Calculated properties

## WMoO6 (Pm), 2D slab, layer number N = 1
LAK results
calculated smallest direct gap: 2.602 eV

## KLiAu2S2 (Amm2)
PBE results
remark: doubtful
lattice constant a: 6.428 Å
lattice constant c: 8.454 Å

## matlockite-type yttrium oxychloride(100) surface, film thickness 5.9 Å
PBE0@PBE results
calculated band gap: 5.66 eV

## beta-zirconium nitride chloride, 2D slab, 3-layer-thick film
LDA results
electron affinity: 5.05 eV

## IrCu2Al3 (Cmmm)
PBEsol results
elastic Debye temperature: 397.1 K

## Si2GeN4 (Imma)
PBEsol results
volume: 8.8 Å³/atom

## PdPtPb8 (C222)
PBE results
density of states within about 0.4 eV of the Fermi level: 0.496 states/eV per atom

## orthorhombic nickel germanide (Pnma), As replacing Ge, 1/16 substitution
r2SCAN results
density of states within about 0.4 eV of the Fermi level: 0.331 states/eV per atom

## zirconium triselenide (P2_1/m), 2D slab, layer number N = 1
LDA results
electron affinity: 4.99 eV

## Hf4S5Se3 (Cm), 2D slab, 2-layer-thick film
r2SCAN+D3(BJ) results
cleavage energy: 0.34 J/m2

## TaP4(101) surface (P4/mmm), film thickness 5.4 Å
PBE results
work function: 4.68 eV

## Hf2ZrCN2 (P3m1)
PBEsol results
lattice constant a: 3.225 Å
lattice constant c: 7.888 Å